Computed values

Within DD-PBE0 on HSE06 geometries, a silicon–hafnium defect pair (Si_Al–Hf_Al) in aluminium nitride (charge -1, spin 1/2, about Cs symmetry, nucleus: Al with 4 N at 1.86 to 1.89 Å, 3.36 Å from the atom with the most spin, mean of 2 alike) (remark: the isotropic part lacks core polarization) is found to have an isotropic hyperfine parameter a for ²⁷Al of 25.3 MHz and a ²⁷Al dipolar hyperfine coupling b (A∥ = a_iso + 2b) of 1.42 MHz.